* trigonal SrCa₂Sb₂ (P3̄m1): r2SCAN+rVV10, averaged at 300 K average hole effective mass 0.65 mₑ
* CaBi2TiO6 (R3): HSE06 formation energy from the elements -2.1 eV atom⁻¹
* CsSnF3 (R3m): r2SCAN static dielectric constant κ 14
* monoclinic Rb₂ThO₃ (C2/m), temperature: 300: r2SCAN 4-phonon to total scattering rate ratio for heat-carrying modes (phonon BTE, r2SCAN, 300 K) 21 %, cutoff MFP giving half of the total lattice thermal conductivity at 300 K by the BTE with the r2SCAN meta-GGA 3.8 nm
* Sc3Ga5O12 (Pm): r2SCAN, averaged at 300 K average hole effective mass 5.26 mₑ
* trigonal YZnPS (P3m1): Slack's formula on r2SCAN's elastic constants κ_lat at 300 K from Slack's equation 13.6 W m-1 K-1
* TiMoP2 (P-6m2): PBEsol ρ 5.94 g cm⁻³, density of states at the Fermi energy 0.16 per eV per atom
* cubic USi₃ (Pm3̄m): anisotropic Eliashberg theory in PBEsol superconducting critical temperature T_c (anisotropic Migdal–Eliashberg) 0.0 K
* hexagonal Ba₂RhPdI (P6̄m2): r2SCAN+rVV10 formation energy from the elements -0.9 eV atom⁻¹
* tetragonal Sr₂As (I4/mmm): PBEsol electrical resistivity at 300 K 81 μΩ-cm
* AuPb2 (I4/mcm): r2SCAN ρ 12.92 g cm⁻³, energy relative to competing phases -6 meV/atom, cohesion energy 3.10 eV atom⁻¹, density of states at the Fermi energy 0.34 per eV per atom
* ThHO (F-43m): r2SCAN+rVV10 volume 14 Å³/atom
* rhombohedral BaBr₂ (R3m): r2SCAN formation energy from the elements -2.3 eV atom⁻¹ [lab value: BaBr2 (Pnma): formation enthalpy = -758 kJ/mol (298 K)]
* rhombohedral PbHgSnTe₃ (R3m): r2SCAN+rVV10 frequency of the lowest-lying optical mode 25 cm^-1, highest optical phonon frequency for q → 0 including the nonanalytic term 160 cm^-1
* tetragonal Li₂CN₂ (I4/mmm): r2SCAN+rVV10 pressure derivative of the average refractive index (dn/dP) 5.91 10⁻³ per GPa, stress-optical constant C_max 59.04 per TPa, highest AO figure of merit for longitudinal acoustic waves 1.60 10⁻¹⁵ s³/kg, maximum n⁷p²/(ρv) for Brillouin scattering 389.2 10⁻⁹ m² s/kg
* orthorhombic BaNbO₂N (Pmc2₁): r2SCAN+rVV10 net spin moment 0.0 μB per atom